Task: estimate the PBE result for Na4Li2MnCl8 (I4/mmm).
Answer: largest spin moment on one atom 4.374 μB

Q: What does PBEsol give for the rhombohedral CdAl(10-10) surface (R-3m, rhombohedral) (3.4-Å-thick slab)?
A: The mean distance to the nearest neighbour is 2.719 Å, the distance between the film's outermost nuclei is 3.778 Å and the shortest distance between two atoms is 2.633 Å.

Task: estimate the MEAM (force field) result for the (110) surface of CoMn (Pm-3m) (6.0 Å film).
Answer: surface energy 1.81 J/m2

Task: estimate the PBE+D4 result for orthorhombic AgCuAl2 (Imm2, orthorhombic).
Answer: density of states within about 0.2 eV of the Fermi level 0.256 states/eV per atom and mean Fermi velocity 9.073 10⁵ m/s